Simulation summary

With DD-PBE0 on HSE06 geometries, we obtain for the (C_O–C_O) defect complex in baddeleyite (ZrO2) (charge +1, spin 1/2, on the O site with 3 Zr at a mean 2.09 Å and the O site with 3 Zr at a mean 2.09 Å, about C1 symmetry, nucleus: Zr with 6 O at 2.06 to 2.22 Å and 1 C at 2.38 Å, 2.38 Å from the atom with the most spin) (remark: hardly checked against measurements for such a metal; much of the isotropic part may be the PAW potential's error; the isotropic part is numerically unsure by about 3 MHz; the orbital term is left out, and may be large; the isotropic part lacks core polarization) an isotropic ⁹¹Zr HFCC of 13.9 MHz. Calculations on the (F_O–N_O) defect complex in zircon-type ZrSiO4 (charge +1, spin 1/2, about Cs symmetry, nucleus: Zr with 6 O at 2.07 to 2.25 Å, 1 N at 2.22 Å and 1 F at 2.61 Å, 2.22 Å from the atom with the most spin) with PBEsol on HSE06 geometries (remark: the isotropic part is numerically unsure by about 3 MHz; the isotropic part lacks core polarization) yield an isotropic ⁹¹Zr HFCC of 11.8 MHz. Calculations on the (Ga_Hf–V_O) defect complex in HfZrO4 [Pc] (polar orthorhombic phase, Hf and Zr in alternate (001) planes, charge +2, spin 1/2, on the O site with 2 Hf and 1 Zr at a mean 2.11 Å, about C1 symmetry, nucleus: Zr with 7 O at 2.02 to 2.32 Å, 2.32 Å from the atom with the most spin) with HSE (remark: the isotropic part is numerically unsure by about 3 MHz; the isotropic part lacks core polarization) yield an isotropic ⁹¹Zr HFCC of 9.44 MHz. Calculations on the (La_Hf–Zr_Hf) defect complex in m-HfO2 (charge 0, spin 1/2, about C1 symmetry, nucleus: Zr with 7 O at 1.97 to 2.27 Å, part of the defect, 3.89 Å from the atom with the most spin) with DD-PBE0 on HSE06 geometries (remark: the isotropic part is numerically unsure by about 3 MHz; the isotropic part lacks core polarization) yield an isotropic ⁹¹Zr HFCC of 0.15 MHz.